First-principles data

Compound; Space group; Method; Other spins edge below the valence band top [eV]; Other spins edge above the conduction band bottom [eV]
Co2FeO4; P4122; r2SCAN+U; 0.55; 0.32
perovskite BaS₃U; -; r2SCAN+rVV10; 1.59; 1.05
F₃O₂Ti₂; Cc; r2SCAN+U; 2.65; 0.09
Pu₃Rb₄S₈U; R3̄m; r2SCAN+rVV10; 2.41; 0.73